First-principles data

1. MgGeN2 (P3m1), neutral O interstitial, under +2% of biaxial strain in the (0001) plane (on the ordered crystal's own axes), 36-atom cell, from the pure elements: LAK (remark: doubtful: it includes the strain energy of another functional's geometry) energy of formation -0.3 eV
2. CdZnSSe (Pmm2), neutral S vacancy, under +0.75% of biaxial strain in the (100) plane ({100} on the underlying tetragonal axes), 32-atom cell, from the pure elements: GGA-PBEsol energy of formation 3.0 eV
3. trigonal TiPt3SSe7 (P3m1, trigonal), neutral Se vacancy (site 5 of 7), 36-atom cell, from the pure elements: PBE+D3(BJ) energy of formation 1.8 eV
4. tetragonal CeMn2Ge2 (I4/mmm, tetragonal), neutral Ge vacancy, 25-atom cell, from the pure elements: PET-OMat-S (machine-learned potential) energy of formation 2.9 eV
5. trigonal BaCdSnH2 (P3m1, trigonal), neutral Sn vacancy, 40-atom cell, from the pure elements: GGA-PBEsol energy of formation 2.3 eV
6. rhombohedral TiVC2 (R-3m, rhombohedral), neutral C vacancy, 28-atom cell, from the pure elements: r²SCAN energy of formation 0.2 eV
7. rhombohedral ScZnInO4 (R3m, rhombohedral), neutral Zn-on-In antisite defect, 28-atom cell, from the pure elements: PET-OMat-S (machine-learned potential) energy of formation 2.4 eV
8. tetragonal Li2RhGa (I-4m2, tetragonal), neutral Li vacancy (next to 4 Ga, 4 Li and 6 Rh), under -3% of biaxial strain in the (001) plane, 32-atom cell, from the pure elements: GGA-PBEsol (remark: doubtful) energy of formation 1.1 eV
9. LaYAl2O6 (Imm2), neutral Y vacancy, 40-atom cell, from the pure elements: WC (remark: doubtful: it includes the strain energy of another functional's geometry) energy of formation 12.7 eV
10. trigonal Sc5InN6 (P-3m1, trigonal), neutral Li at an interstitial site, 36-atom cell, from the pure elements: LDA (remark: doubtful: it includes the strain energy of another functional's geometry) energy of formation 1.8 eV
11. Si2CGe (P3m1), neutral Ge vacancy, 36-atom cell, from the pure elements: r²SCAN energy of formation -0.8 eV
12. alpha-niobium subcarbide (Pnma, orthorhombic), neutral Nb vacancy (site 1 of 2), 24-atom cell, C-rich: GGA-PBE (remark: doubtful: it includes the strain energy of another functional's geometry) energy of formation 3.5 eV
13. Hf2Zr2N3 (R3m), neutral N vacancy (next to 6 Zr), 28-atom cell, from the pure elements: GGA-PBE energy of formation 3.6 eV
14. trigonal Mo4S4SeTe3 (P3m1, trigonal), neutral Te vacancy (site 2 of 3), 36-atom cell, from the pure elements: MACE-MPA-0 (machine-learned potential) (remark: doubtful: it includes the strain energy of another functional's geometry) energy of formation 1.3 eV
15. LiScS2 (P3m1), neutral Sc-on-Li antisite (4-fold site), 36-atom cell, from the pure elements: SevenNet-l3i5+D3(BJ) (machine-learned potential) energy of formation 0.0 eV
16. TaTi3Si4 (Pmmm), neutral Si-on-Ta antisite, 32-atom cell, from the pure elements: GGA-PBEsol energy of formation 0.7 eV
17. rhombohedral ScAlN2 (R-3m, rhombohedral), neutral Sc vacancy, 28-atom cell, from the pure elements: GGA-PBEsol energy of formation 8.8 eV
18. rock-salt ScAs (Fm-3m), neutral Sc vacancy, 32-atom cell, As-rich: PET-MAD-S 1.6 (machine-learned potential) energy of formation 2.1 eV
19. trigonal Nb2Se3Te (P3m1, trigonal), neutral Te-on-Se antisite defect (site 2 of 3), under +1% of biaxial strain in the (0001) plane, 24-atom cell, from the pure elements: optB88-vdW (remark: doubtful: it includes the strain energy of another functional's geometry) energy of formation 0.8 eV
20. cubic cobalt monogermanide, neutral Ge-on-Co antisite defect, 32-atom cell, Co-rich: GGA-PBE (remark: doubtful: it includes the strain energy of another functional's geometry) energy of formation 4.1 eV
21. orthorhombic aluminum trifluoride (Cmcm, orthorhombic), neutral F vacancy (site 1 of 4), 24-atom cell, F-rich: SevenNet-0 (machine-learned potential) energy of formation 6.0 eV
22. monoclinic Cd5STe4 (Cm, monoclinic), neutral S self-interstitial, 30-atom cell, from the pure elements: r²SCAN energy of formation 0.5 eV
23. SnGeO4 (P-3m1), neutral Sn vacancy, 24-atom cell, from the pure elements: rVV10 energy of formation 9.4 eV
24. trigonal TiMoS3Se (P3m1, trigonal), neutral Se-on-Mo antisite defect, 24-atom cell, from the pure elements: PBE+D3(BJ) energy of formation 5.5 eV
25. hexagonal lanthanum(III) chloride, neutral Li at an interstitial site, 24-atom cell, La-rich: rev-vdW-DF2 (remark: doubtful: it includes the strain energy of another functional's geometry) energy of formation -0.5 eV
26. Ta6SnPb (Pm-3), neutral Pb vacancy, 32-atom cell, from the pure elements: GGA-PBE (remark: doubtful: it includes the strain energy of another functional's geometry) energy of formation 2.3 eV
27. trigonal Mg3CdZn2O6 (P3m1, trigonal), neutral Zn vacancy (site 1 of 2), 36-atom cell, from the pure elements: LDA energy of formation 5.9 eV
28. Li2TaNbO6 (R3), neutral Li vacancy (site 1 of 2), 40-atom cell, from the pure elements: GGA-PBEsol (remark: doubtful: it includes the strain energy of another functional's geometry) energy of formation 5.2 eV
29. monoclinic Hf3Zr2CN4 (Cm, monoclinic), neutral Hf vacancy (site 2 of 3), 30-atom cell, from the pure elements: GGA-PBEsol energy of formation 4.3 eV
30. triclinic Na2AgBi3S6 (P-1, triclinic), neutral Bi-on-Na antisite defect, 24-atom cell, from the pure elements: PET-OMat-S (machine-learned potential) energy of formation 2.8 eV
31. VMoS2Se2 (P3m1), neutral Mo vacancy, 24-atom cell, from the pure elements: SevenNet-l3i5 (machine-learned potential) (remark: doubtful: it includes the strain energy of another functional's geometry) energy of formation 4.2 eV
32. trigonal diplatinum silicide (P31m, trigonal), neutral Si-on-Pt antisite defect (4-fold site), 27-atom cell, Pt-rich: PET-MAD-S 1.6 (machine-learned potential) energy of formation 3.5 eV